YInTeSe (space group R3m, rhombohedral) / r2SCAN and r2SCAN+rVV10 / optical permittivity ε_opt: 9.73 / ε0 − ε∞: 14.9 / refractive index: 3.12 / optical anisotropy Δn: 0.279 / reflectance R (hν < Eg): 0.265 / electronic polarizability: 22.1 Å³ per formula unit